Simulation summary

formula & symmetry & system & theory & remark & result \\
\hline
Ca2ScO3 & Immm & point defect Ge(i) & DFT (r2SCAN) & with the framework broken & Ge binding energy (one added atom) -3.15 eV \\
Ti4AlC3 & P63/mmc & interstitial Ge & DFT (r2SCAN) & - & Ge binding energy (one added atom) -0.44 eV; volume change on inserting one Ge atom 7.3 Å^3; Δμ_tot of the cell upon incorporation of a single Ge atom 0.00 μB \\